Simulation summary

Crystal & Space group & Case & Method & Remark & Result \\
\hline
GaAs & - & Si at an interstitial site, zero net charge & r2SCAN & its structure depends on the supercell's size & separation between silicon and its 3rd closest neighbouring gallium atom 2.43 Å; Si–Ga bond-stretching force constant k (3rd closest Ga atom) 6.2 eV/Å²; separation between silicon and its 4th closest neighboring gallium atom 3.25 Å; bond-stretching force constant k between Si and its 4th closest Ga atom 0.6 eV/Å² \\
wurtzite GaN & P63mc & Si on N's site, neutral, 1 unpaired electron & HSE06 & from a small supercell, whose images affect the defect strongly & separation between silicon and its 4th closest neighboring gallium atom 2.27 Å; bond-stretching force constant k between Si and its 4th closest Ga atom 9.2 eV/Å² \\